Calculated properties

| crystal | space group | case | theory | remark | result |
|---|---|---|---|---|---|
| niobium mononitride | P-6m2, no. 187 | Cl_i center, energetically most favorable site, Cl dislodges N and takes its place, 6 Nb and 9 N around Cl, host N moved off regular sites | DFT (r2SCAN) | - | vibrational energy ħω of Cl in the fixed host (lowest of three modes) 49 meV; vibrational energy ħω of Cl in the fixed host (middle of three modes) 51 meV; vibrational energy ħω of Cl in the fixed host (highest of three modes) 53 meV |
| H-decorated V_O near the interface of amorphous Al2O3 on ZnO(11-20) | - | depth in ZnO = 0.5 Å, relative to interface 1 | TASK | one site in one model; the passivant doesn't stay bonded at the defect; its depth differs with its charge; the same calculation in HSE06 missed its lab check | transition level above valence band of ZnO (+3/+1) 1.01 eV |